{"compound": "Si0.5Ge0.5(100)-(2×1), with one H on each dimer atom, after replacing 3.3 H per nm² by Cl", "system": "reaction H(surface) + 1/2 Cl2(g) → Cl(surface) + 1/2 H2(g), periodic surface cell, 1.23 nm² in area", "method": "r2SCAN+rVV10", "remark": "this method missed its lab check on metals; one random arrangement of the alloy", "mean reaction energy between zero coverage and this coverage [eV]": -1.81}
{"compound": "HBr/Si(100) at a coverage of 5.1 HBr per nm², starting from the clean p(2×2) buckled-dimer surface", "system": "reaction HBr(g) → HBr(surface, split or whole), periodic surface cell, 1.18 nm² in area", "method": "r2SCAN+rVV10", "remark": "this method missed its lab check on metals; a rebuilt layer, which a real surface needn't reach", "mean reaction energy between zero coverage and this coverage [eV]": -2.35, "mean differential reaction energy over the coverage step from 3.4 per nm² to this coverage [eV]": -0.89}
{"compound": "rearranged model of OH-containing a-InGaZnO4 with HF adsorbed at an areal density of 5.2 nm⁻²", "system": "reaction HF(g) → HF(surface, split or whole), periodic surface cell, 1.16 nm² in area", "method": "r2SCAN+rVV10", "remark": "not checked against measurements; a rebuilt layer, which a real surface needn't reach; one patch of a glass that a learned potential made", "mean reaction energy between zero coverage and this coverage [eV]": -1.35, "mean differential reaction energy over the coverage step from 3.4 per nm² to this coverage [eV]": -1.08}
{"compound": "initially clean anatase TiO2(101) after substitution of 0.9 O atoms per nm², each by 2 F", "system": "reaction O(surface) + F2(g) → 2 F(surface) + 1/2 O2(g), periodic surface cell, 1.16 nm² in area", "method": "HSE06//r2SCAN+rVV10", "remark": "not checked against measurements", "mean reaction energy between zero coverage and this coverage [eV]": -4.53}
{"compound": "RuAl(110) + 8.0 F/nm² (adsorbed on the bare surface)", "system": "reaction HF(g) → F(surface) + 1/2 H2(g), periodic surface cell, 1.00 nm² in area", "method": "r2SCAN+rVV10", "remark": "this method missed its lab check; a rebuilt layer, which a real surface needn't reach; r2SCAN+rVV10's magnetism here may be an artefact", "mean reaction energy between zero coverage and this coverage [eV]": -1.44}
{"compound": "4H-SiC(0001), with one H on each top Si atom, after adsorbing 6.1 HF per nm²", "system": "reaction HF(g) → HF(surface, split or whole), periodic surface cell, 0.98 nm² in area", "method": "r2SCAN+rVV10", "remark": "this method missed its lab check on metals; a rebuilt layer, which a real surface needn't reach; on the hexagonally stacked one of this polytype's two terraces", "mean reaction energy between zero coverage and this coverage [eV]": -0.97, "mean differential reaction energy over the coverage step from 4.1 per nm² to this coverage [eV]": -0.79}
{"compound": "rearranged bare β-Ga2O3(010) after HF adsorption to a coverage of 10.2 nm⁻²", "system": "reaction HF(g) → HF(surface, split or whole), periodic surface cell, 1.37 nm² in area", "method": "r2SCAN+rVV10", "remark": "not checked against measurements; a rebuilt layer, which a real surface needn't reach", "mean reaction energy between zero coverage and this coverage [eV]": -1.77, "mean differential reaction energy over the coverage step from 7.3 per nm² to this coverage [eV]": -1.44}
{"compound": "Al(110) + 2.2 S/nm² (adsorbed on the bare surface)", "system": "reaction H2S(g) → S(surface) + H2(g), periodic surface cell, 0.90 nm² in area", "method": "RPBE//r2SCAN+rVV10", "remark": "r2SCAN+rVV10 missed its lab check", "mean reaction energy between zero coverage and this coverage [eV]": -1.26}
{"compound": "initially bare AlN(10-10), after adsorbing 8.6 Cl per nm²", "system": "reaction 1/2 Cl2(g) → Cl(surface), 0.93 nm² cell", "method": "RPBE//r2SCAN+rVV10", "remark": "not checked against measurements; a rebuilt layer, which a real surface needn't reach", "mean reaction energy between zero coverage and this coverage [eV]": -1.16, "mean differential reaction energy over the coverage step from 6.5 per nm² to this coverage [eV]": 1.03}
{"compound": "initially bare NiSi(010), in the setting Pnma, whose b is the shortest axis, after adsorbing 10.6 Cl per nm²", "system": "reaction 1/2 Cl2(g) → Cl(surface), 1.13 nm² cell", "method": "RPBE//r2SCAN+rVV10", "remark": "not checked against measurements; a rebuilt layer, which a real surface needn't reach; the starting surface has a lower form", "mean reaction energy between zero coverage and this coverage [eV]": -1.41, "mean differential reaction energy over the coverage step from 7.1 per nm² to this coverage [eV]": -1.01}
{"compound": "Ru(0001) + 11.9 Br/nm² (adsorbed on the bare surface)", "system": "reaction Br(g) → Br(surface), periodic surface cell, 0.76 nm² in area", "method": "rev-vdW-DF2//r2SCAN+rVV10", "remark": "r2SCAN+rVV10 missed its lab check; a rebuilt layer, which a real surface needn't reach", "mean reaction energy between zero coverage and this coverage [eV]": -2.63}
{"compound": "rearranged form of amorphous Al2O3 with OH, after replacing 1.8 OH per nm² by Br", "system": "reaction OH(surface) + 1/2 Br2(g) → Br(surface) + 1/2 O2(g) + 1/2 H2(g), 1.11 nm² cell", "method": "r2SCAN+rVV10", "remark": "not checked against measurements; a rebuilt layer, which a real surface needn't reach; one patch of a glass that a learned potential made", "mean reaction energy between zero coverage and this coverage [eV]": 1.73}
{"compound": "TiN(100) + 1.4 O/nm² (adsorbed on the bare surface)", "system": "reaction H2O(g) → O(surface) + H2(g), periodic surface cell, 0.71 nm² in area", "method": "r2SCAN+rVV10", "remark": "not checked against measurements; a rebuilt layer, which a real surface needn't reach", "mean reaction energy between zero coverage and this coverage [eV]": -0.78}
{"compound": "NiAl(110) + 17.3 H/nm² (adsorbed on the bare surface)", "system": "reaction 1/2 H2(g) → H(surface), periodic surface cell, 0.92 nm² in area", "method": "r2SCAN+rVV10", "remark": "this method missed its lab check", "mean reaction energy between zero coverage and this coverage [eV]": -0.23, "mean differential reaction energy over the coverage step from 13.0 per nm² to this coverage [eV]": -0.07}
{"compound": "initially bare α-quartz SiO2(0001), closed by siloxane bridges, after replacing 7.0 O per nm² by 2 F each", "system": "reaction O(surface) + 2 HF(g) → 2 F(surface) + H2O(g), 1.44 nm² cell", "method": "r2SCAN+rVV10", "remark": "not checked against measurements; a rebuilt layer, which a real surface needn't reach", "mean reaction energy between zero coverage and this coverage [eV]": -1.41, "mean differential reaction energy over the coverage step from 4.9 per nm² to this coverage [eV]": -0.82}
{"compound": "initially bare Cu(111), after adsorbing 9.1 F per nm²", "system": "reaction 1/2 F2(g) → F(surface), 0.66 nm² cell", "method": "rev-vdW-DF2//r2SCAN+rVV10", "remark": "r2SCAN+rVV10 missed its lab check", "mean reaction energy between zero coverage and this coverage [eV]": -2.72, "mean differential reaction energy over the coverage step from 6.1 per nm² to this coverage [eV]": -2.55}
{"compound": "6.0 HCl/nm² adsorbed on hydroxylated monoclinic ZrO2(-111) with an initial bridging-OH coverage of 4.5 nm⁻²", "system": "reaction HCl(g) → HCl(surface, split or whole), periodic surface cell, 1.33 nm² in area", "method": "HSE06//r2SCAN+rVV10", "remark": "not checked against measurements; a rebuilt layer, which a real surface needn't reach", "mean reaction energy between zero coverage and this coverage [eV]": -1.09, "mean differential reaction energy over the coverage step from 4.5 per nm² to this coverage [eV]": -0.22}
{"compound": "reconstructed hydroxylated hexagonal La2O3(0001) with OH groups after adsorption of 0.8 HF/nm²", "system": "reaction HF(g) → HF(surface, split or whole), periodic surface cell, 1.20 nm² in area", "method": "rev-vdW-DF2//r2SCAN+rVV10", "remark": "not checked against measurements; a rebuilt layer, which a real surface needn't reach", "mean reaction energy between zero coverage and this coverage [eV]": -1.89}
{"compound": "initially bare Ge(100), with buckled dimers (p(2×2)), after adsorbing 9.4 F per nm²", "system": "reaction 1/2 F2(g) → F(surface), 1.28 nm² cell", "method": "RPBE//r2SCAN+rVV10", "remark": "r2SCAN+rVV10 missed its lab check on metals; a rebuilt layer, which a real surface needn't reach", "mean reaction energy between zero coverage and this coverage [eV]": -3.13, "mean differential reaction energy over the coverage step from 7.8 per nm² to this coverage [eV]": -2.80}
{"compound": "initially bare CoSi2(111), ending in a Si-Co-Si trilayer, after adsorbing 16.4 F per nm²", "system": "reaction 1/2 F2(g) → F(surface), periodic surface cell, 1.10 nm² in area", "method": "rev-vdW-DF2//r2SCAN+rVV10", "remark": "not checked against measurements; a rebuilt layer, which a real surface needn't reach; r2SCAN+rVV10's magnetism here may be an artefact", "mean reaction energy between zero coverage and this coverage [eV]": -3.92, "mean differential reaction energy over the coverage step from 12.8 per nm² to this coverage [eV]": -3.63}
{"compound": "β-phase Si3N4(0001) with 6.0 nm⁻² NH2 and 6.0 nm⁻² NH, with 4.0 nm⁻² NH2 exchanged for Br", "system": "reaction NH2(surface) + HBr(g) → Br(surface) + NH3(g), periodic surface cell, 1.50 nm² in area", "method": "r2SCAN+rVV10", "remark": "not checked against measurements", "mean reaction energy between zero coverage and this coverage [eV]": -0.36, "mean differential reaction energy over the coverage step from 2.0 per nm² to this coverage [eV]": -0.28}
{"compound": "Ni(100) + 16.7 H/nm² (adsorbed on the bare surface)", "system": "reaction H(g) → H(surface), periodic surface cell, 0.96 nm² in area", "method": "RPBE//r2SCAN+rVV10", "remark": "r2SCAN+rVV10 missed its lab check; its electronic state is in doubt", "mean reaction energy between zero coverage and this coverage [eV]": -2.66}
{"compound": "hydroxyl-covered (111) facet of bixbyite-structured In2O3 carrying 3.4 bridged OH groups per square nanometer, after taking up 3.4 HF per square nanometer", "system": "reaction HF(g) → HF(surface, split or whole), periodic surface cell, 1.78 nm² in area", "method": "HSE06//r2SCAN+rVV10", "remark": "not checked against measurements; a rebuilt layer, which a real surface needn't reach", "mean reaction energy between zero coverage and this coverage [eV]": -1.31, "mean differential reaction energy over the coverage step from 2.3 per nm² to this coverage [eV]": -1.18}
{"compound": "rearranged form of bare C54-TiSi2(001), after adsorbing 0.6 Cl per nm²", "system": "reaction 1/2 Cl2(g) → Cl(surface), periodic surface cell, 1.57 nm² in area", "method": "RPBE//r2SCAN+rVV10", "remark": "not checked against measurements; a rebuilt layer, which a real surface needn't reach", "mean reaction energy between zero coverage and this coverage [eV]": -2.04}